Computed values

1. Ag3TeI (Pmmn, no. 59): r2SCAN+rVV10 D_calc 6.24 g/cm³, E_coh 2.76 eV/atom, D(EF) 0.01 per eV per atom
2. LaTeCl (P4/nmm, no. 129): r2SCAN+rVV10 D_calc 5.89 g/cm³, decomposition energy ΔEd (compound minus competing phases) -24 meV per atom, E_coh 5.05 eV/atom
3. RbYZnS3 (Cmcm, no. 63): r2SCAN+rVV10 D_calc 3.69 g/cm³, decomposition energy ΔEd (compound minus competing phases) 8 meV per atom, E_coh 4.45 eV/atom
4. Ca3NiN (Pm-3m, no. 221): r2SCAN D_calc 2.94 g/cm³, decomposition energy ΔEd (compound minus competing phases) 223 meV per atom, E_coh 3.50 eV/atom, D(EF) 0.40 per eV per atom
5. rhombohedral GeSe: r2SCAN+rVV10 D_calc 5.49 g/cm³, decomposition energy ΔEd (compound minus competing phases) 53 meV per atom, E_coh 3.57 eV/atom; vs observed: GeSe (Pnma): density = 5.6 g/cm³, cohesive energy = 3.33 eV per atom (heats of formation)
6. SrSb2SeF (I4/mmm, no. 139): r2SCAN+rVV10 D_calc 5.69 g/cm³, decomposition energy ΔEd (compound minus competing phases) 24 meV per atom, E_coh 4.00 eV/atom, D(EF) 0.10 per eV per atom
7. KAuTe (Cmcm, no. 63): r2SCAN+rVV10 D_calc 5.98 g/cm³, E_coh 3.10 eV/atom
8. LiBe2BS4 (I-42m, no. 121): r2SCAN D_calc 2.34 g/cm³, decomposition energy ΔEd (compound minus competing phases) 25 meV per atom, E_coh 4.44 eV/atom
9. TmHg4Tl3 (Im-3m, no. 229): r2SCAN D_calc 12.65 g/cm³, D(EF) 0.524 per eV per atom
10. Bi2O2Te (I4/mmm, no. 139): r2SCAN+rVV10 D_calc 9.58 g/cm³, decomposition energy ΔEd (compound minus competing phases) -32 meV per atom, E_coh 3.68 eV/atom
11. RbTh2PdAs3 (P-6m2, no. 187): r2SCAN+rVV10 D_calc 7.42 g/cm³, E_coh 5.08 eV/atom
12. KAlTe2 (I4/mcm): r2SCAN+rVV10 D_calc 4.21 g/cm³, decomposition energy ΔEd (compound minus competing phases) -84 meV per atom, E_coh 3.37 eV/atom
13. CsCrCl3 (Pm-3m, no. 221): r2SCAN+rVV10 D_calc 3.86 g/cm³, decomposition energy ΔEd (compound minus competing phases) -11 meV per atom, E_coh 3.58 eV/atom, D(EF) 0.18 per eV per atom
14. ScHfNiIr5 (P4/mmm, no. 123): r2SCAN D_calc 17.44 g/cm³, decomposition energy ΔEd (compound minus competing phases) 50 meV per atom, E_coh 7.03 eV/atom, D(EF) 0.85 per eV per atom
15. Sn3PI3 (R3m, no. 160): r2SCAN+rVV10 D_calc 4.98 g/cm³, decomposition energy ΔEd (compound minus competing phases) 123 meV per atom, E_coh 2.85 eV/atom
16. GaNbCl6 (R-3, no. 148): r2SCAN+D4 D_calc 2.95 g/cm³
17. ScBe2Ge2 (P-3m1): r2SCAN D_calc 4.38 g/cm³, E_coh 4.13 eV/atom, D(EF) 0.324 per eV per atom
18. LaTiN2 (P4/nmm): PBEsol D_calc 6.38 g/cm³, D(EF) 0.34 per eV per atom
19. SrBiO2Cl (P4/mmm, no. 123): r2SCAN+rVV10 D_calc 6.18 g/cm³, decomposition energy ΔEd (compound minus competing phases) 100 meV per atom, E_coh 4.50 eV/atom
20. Sn3F8 (P21/c, no. 14): rev-vdW-DF2 D_calc 4.82 g/cm³, decomposition energy ΔEd (compound minus competing phases) 13 meV per atom
21. Mg6HgCd2 (P-62m, no. 189): r2SCAN D_calc 4.94 g/cm³, decomposition energy ΔEd (compound minus competing phases) -2 meV per atom, E_coh 1.57 eV/atom, D(EF) 0.28 per eV per atom
22. La2O2(SO4) (C2/c): r2SCAN+rVV10 D_calc 5.51 g/cm³, decomposition energy ΔEd (compound minus competing phases) -134 meV per atom, E_coh 6.20 eV/atom; vs observed: density = 5.56 g/cm³ (directly measured, not X-ray density)
23. CsInBr3 (Fm-3m): r2SCAN+rVV10 D_calc 4.38 g/cm³, decomposition energy ΔEd (compound minus competing phases) 22 meV per atom, E_coh 2.99 eV/atom
24. vacancy-ordered double perovskite Rb2TeCl6: rev-vdW-DF2 D_calc 3.21 g/cm³, decomposition energy ΔEd (compound minus competing phases) -86 meV per atom; vs observed: density = 3.16 g/cm³
25. hexagonal PtPb: r2SCAN D_calc 14.97 g/cm³, decomposition energy ΔEd (compound minus competing phases) -59 meV per atom, E_coh 4.56 eV/atom, D(EF) 0.47 per eV per atom
26. AgSnSb3Te3 (R3m, no. 160): r2SCAN+rVV10 D_calc 6.99 g/cm³, decomposition energy ΔEd (compound minus competing phases) 62 meV per atom, E_coh 2.89 eV/atom, D(EF) 0.12 per eV per atom
27. Pt2SbTe (R3m, no. 160): r2SCAN+rVV10 D_calc 11.83 g/cm³, decomposition energy ΔEd (compound minus competing phases) 78 meV per atom, E_coh 4.71 eV/atom, D(EF) 0.41 per eV per atom
28. Y2SiO4(CN2) (P-1, no. 2): r2SCAN+rVV10 D_calc 4.28 g/cm³, decomposition energy ΔEd (compound minus competing phases) 1 meV per atom, E_coh 6.86 eV/atom
29. CaFe2O4-type SrY2O4: r2SCAN D_calc 5.35 g/cm³, decomposition energy ΔEd (compound minus competing phases) -11 meV per atom, E_coh 6.68 eV/atom; vs observed: density = 5.28 g/cm³ (polycrystal, 298 K, 98.8% dense, geometric measurement)
30. RaAg2Tl (C2/m): r2SCAN D_calc 8.78 g/cm³, E_coh 2.53 eV/atom, D(EF) 0.484 per eV per atom
31. SrSnGeSe3S (Cc, no. 9): r2SCAN+rVV10 D_calc 4.87 g/cm³, decomposition energy ΔEd (compound minus competing phases) 4 meV per atom, E_coh 3.95 eV/atom
32. K3Pt4Au11 (P6/mmm, no. 191): r2SCAN D_calc 13.59 g/cm³, decomposition energy ΔEd (compound minus competing phases) 75 meV per atom, E_coh 3.64 eV/atom, D(EF) 0.55 per eV per atom